Calculated properties

[r2SCAN+rVV10] clean Mo(110), surface Mo atom (bonded to 10 Mo, and to Zn of the adsorbate; level with the adsorbate-free surface's top heavy atom; one of 3 alike) beside intact adsorbed ZnMe2, coverage 0.89 per nm² (remark: at best metastable, as a reacted form is lower): minimum bond distance r_min(Mo–Mo) = 2.63 Å, upper end of the Mo–Mo bond-length range = 3.16 Å, d(Mo–Zn_ads) = 3.09 Å